Computed values

* amorphous Ga-Zn oxide (Ga:Zn = 5:1), Ga atom (bonded to 4 O; 3.20 Å from the defect) at an O vacancy holding two H (charge 0; as two H on metals; the missing O was bonded to 2 Ga and 2 Zn; nearest metals Zn at 1.8 Å, Ga at 2.0 Å, Ga at 2.1 Å, Zn at 2.3 Å and Ga at 3.3 Å): LAK on r2SCAN geometries (remark: such values missed their lab check; a learned potential made the glass) C_Q(⁷¹Ga) 14.2 MHz